| Compound | Case | Functional | Remark | Work function φ [eV] |
|---|---|---|---|---|
| Al2SeS | neutral V_Al defect (next to 1 Al and 3 Se) in a sheet, simulation box of 36 atoms | PBE+D3 | doubtful | 5.48 |
| MgZn2-type HfAl2(10-10) slab | 9.0 Å thin film | DFT (PBEsol) | - | 3.94 |